formula & symmetry & theory & result \\
\hline
Fr$_2$AgCl$_5$ & I4mm & r²SCAN+rVV10 & effective mass of electrons 6.70 m_0 \\
CuSi & Pnma & DFT-r2SCAN & electron occupation of the 3d subshell per copper atom 9.7; occupied Cu 3d band center relative to the Fermi level -3.81 eV; electron occupation of the 3p subshell per silicon atom 3.1; occupied Si 3p band center relative to the Fermi level -4.52 eV \\
sodalite-type Cd$_4$Al$_6$O$_{12}$Te & - & DFT-r2SCAN & electron occupation of the 5s subshell per tellurium atom 1.9; occupied Te 5s band center relative to the valence band maximum -9.54 eV; electron occupation of the 5p subshell per tellurium atom 5.0; occupied Te 5p band center relative to the valence band maximum -0.47 eV \\
Ac$_2$SeSF$_2$ & P$\bar{3}$m1 & r²SCAN shifted to the HSE06 gap & ordinary-ray index of refraction at a wavelength of 589 nm 2.26; refractive index at 589 nm for light polarized along c 2.31 \\
Ni$_2$Rh$_9$Pt & P4/mmm & DFT-r2SCAN & net magnetic moment μ 0.00 μB/atom \\
W$_8$Fe & I4/mmm & DFT-r2SCAN & bulk modulus B 296 GPa \\
IrIn$_2$Ga & I4$_1$/amd & DFT-r2SCAN & m*$_{DOS}$ (electrons) 0.93 m_0; effective conduction band density of states (300 K) 2.3e+19 cm^-3; energy separation between the two lowest conduction bands 0.71 eV; valence-band hole effective mass 0.22 m_0; valence-band density-of-states effective mass 0.68 m_0; valence-band effective DOS at 300 K 1.4e+19 cm^-3 \\
PdZrTe3 & P21/m & r²SCAN+rVV10 & electron occupation of the 4d subshell per palladium atom 9.3; occupied Pd 4d band center relative to the Fermi level -3.20 eV; electron occupation of the 4d subshell per zirconium atom 3.0; occupied Zr 4d band center relative to the Fermi level -2.32 eV; electron occupation of the 5s subshell per tellurium atom 1.8; occupied Te 5s band center relative to the Fermi level -11.17 eV \\
GaGe$_2$Bi & I$\bar{4}$2d & r²SCAN+rVV10 & mean Bader charge on gallium atoms 0.34 e; mean Bader charge on germanium atoms -0.20 e; mean Bader charge on bismuth atoms 0.06 e \\
Sr$_2$PdAg$_3$In$_4$ & P$\bar{4}$m2 & DFT-r2SCAN & ε$_2$^inter(0.5 eV) 71; ε$_2$^inter(0.75 eV) 48; ε$_2$^inter(1 eV) 33; ε$_2$^inter(1.25 eV) 28; ε$_2$^inter(1.5 eV) 22; ε$_2$^inter(2 eV) 9.3 \\
TiCuAs$_2$ & P4/nmm & DFT-r2SCAN & width of the hyperbolic region 0.00 eV; average interband ε₂ between 800 and 2500 nm 33 \\
CoNi & P$\bar{6}$m2 & DFT-r2SCAN & plasma frequency ω$_p$ 7.17 eV; RMS Fermi velocity 4.75 ×10⁵ m/s; ρ$_0$ × λ 5.79 ×10⁻¹⁶ Ω m²; plasma frequency along the direction where it is lowest 6.81 eV; largest principal value of ω$_p$ 7.35 eV; best-axis ρλ 5.41 ×10⁻¹⁶ Ω m² \\
TiV$_2$W & Fm$\bar{3}$m & DFT-r2SCAN & absorption cross section per unit volume of a small sphere in water from 400 to 700 nm 11 μm²/μm³; absorption cross section per unit volume of a small sphere in water from 700 to 1350 nm 5.6 μm²/μm³ \\
Ti$_4$Mn$_3$Cu & Pmmm & DFT-r2SCAN & unscreened Drude plasma energy 4.44 eV; minimum unscreened plasma energy over polarizations 3.82 eV; ħω of the lowest plasmon 15.32 eV; localized surface plasmon resonance quality factor −ε$_1$/ε$_2$ at 633 nm 0.01; opaque-surface solar absorptance α$_{sol}$ 42 %; T$_{vis}$ of a 10 nm film 33 % \\
CsCl-type AuCd & - & DFT-r2SCAN & ε$_2$^inter(3 eV) 3.4; ε$_2$^inter(5 eV) 2.9 \\
Tl$_3$Bi$_2$NpSe$_6$ & C2/m & r²SCAN+rVV10 & electron occupation of the 6s subshell per thallium atom 1.9; occupied Tl 6s band center relative to the valence band maximum -5.06 eV; electron occupation of the 6p subshell per thallium atom 1.0; electron occupation of the 6s subshell per bismuth atom 2.0; occupied Bi 6s band center relative to the valence band maximum -10.81 eV; electron occupation of the 6p subshell per bismuth atom 2.3 \\